Simulation summary

Task: estimate the ωB97X-D3(BJ) result for gaseous SF4Br⁻ (singlet, anion of: bromotetrafluorosulfur).
Answer: largest angle subtended at S by two F atoms 171 °